Simulation summary

We ran GGA-PBEsol on Al4PAs2Sb (space group Pmm2, no. 25) (ε_biax = +1% in the (001) plane) and found that its lattice constant a is 4.105 Å, its lattice constant b is 8.231 Å, its lattice constant c is 5.663 Å, its density is 3.562 g/cm³, its mean distance to the nearest neighbour is 2.452 Å and its shortest distance from P to its first shell of neighbours is 2.376 Å.

We ran GGA-PBE on W2MoGeSi5 (space group Cm) (-1% uniaxial strain along [010]) and found that its lattice constant a is 12.16 Å, its lattice constant b is 4.546 Å, its lattice constant c is 4.588 Å, its density is 9.019 g/cm³, its mean distance to the nearest neighbour is 2.611 Å and its shortest distance from Mo to its first shell of neighbours is 2.614 Å.